An Ag-on-Al substitution in zinc blende aluminum nitride (substitution level 1/27) was studied in r2SCAN+rVV10, where its net spin magnetic moment per cell equals 2 Bohr magnetons and its highest spin magnetic moment among all atomic sites equals 0.346 Bohr magnetons.
Within TM, an Ir-on-Cu substitution in copper(I) dicyanamide (Cmcm) (substitution level 1/6) is found to have a net spin magnetic moment per cell of 1.999 Bohr magnetons and a highest spin magnetic moment among all atomic sites of 1.230 Bohr magnetons.
A neutral Sb-site vacancy in PtLaSbO6 (P312) (54-atom supercell) was studied in DFT-PBEsol, where its net spin magnetic moment per cell equals 0.904 Bohr magnetons and its highest spin magnetic moment among all atomic sites equals 0.071 Bohr magnetons.
Within rVV10, a S-on-Br substitution (site 1 of 2) in PdTl2FBr3 (Amm2) (substitution level 1/12) (remark: doubtful: the moment doesn't fit the electron count, so bands are partly filled on this k-mesh) is found to have a net spin magnetic moment per cell of 0.631 Bohr magnetons and a highest spin magnetic moment among all atomic sites of 0.236 Bohr magnetons.
Within vdW-DF-C09, a neutral Ge vacancy (site 5 of 5) in Si8Ge5Sn3 (P3m1) (64-atom cell) (remark: doubtful: the moment doesn't fit the electron count, so bands are partly filled on this k-mesh) is found to have a net spin magnetic moment per cell of 0.661 Bohr magnetons and a highest spin magnetic moment among all atomic sites of 0.233 Bohr magnetons.
Within rVV10, an Al-on-Mo substitution (site 2 of 2) in ordered W0.5Mo0.5S2 (R3m) (16.7% Al substitution) (remark: doubtful) is found to have a net spin magnetic moment per cell of 0.272 Bohr magnetons and a highest spin magnetic moment among all atomic sites of 0.077 Bohr magnetons.
A Zn-on-In substitution in BiInO4 (P2/c) (substitution level 1/4) was studied in DFT-r2SCAN, where its net spin magnetic moment per cell equals 1 Bohr magnetons and its highest spin magnetic moment among all atomic sites equals 0.469 Bohr magnetons.
Within DFT (LDA), a neutral K interstitial in PdK5O2Br (P4/mmm) (36-atom supercell) (remark: doubtful) is found to have a net spin magnetic moment per cell of 0.230 Bohr magnetons and a highest spin magnetic moment among all atomic sites of 0.017 Bohr magnetons.